2H-SnS2 | PET-OMat-S+D3(BJ) (machine-learned potential) | formation energy per atom -0.55 eV atom⁻¹; vs measured: formation enthalpy = -153.6 kJ/mol (hexagonal, 298.15 K)
Sr6Ru2ZnO12 in C2/m, +1.2% biaxial strain in the (001) plane | PET-OMAD-S+D3(BJ) (machine-learned potential) | elastic strain energy 2.653 meV/atom | mean in-plane stress (negative in compression) 2.602 GPa